Calculations on Au on Si's site in 4H-SiC (P63mc) (4H polytype, hexagonal (h) Si site, neutral, 3 unpaired electrons, 1e20 defects/cm³) with PBEsol (partly with r²SCAN force constants) + T-matrix and Boltzmann transport (remark: the same calculation in r2SCAN missed its lab check; leaves out scattering by the defect's spin or reorientation; from a small supercell, whose images affect the defect strongly) yield a mean defect-induced phonon scattering rate at 2 THz of 13 ns⁻¹, a mean defect-induced phonon scattering rate at 3 THz of 960 ns⁻¹, a mean defect-induced phonon scattering rate at 4 THz of 65 ns⁻¹, a mean defect-induced phonon scattering rate at 6 THz of 41 ns⁻¹, a mean defect-induced phonon scattering rate at 8 THz of 78 ns⁻¹ and a mean defect-induced phonon scattering rate at 12 THz of 100 ns⁻¹.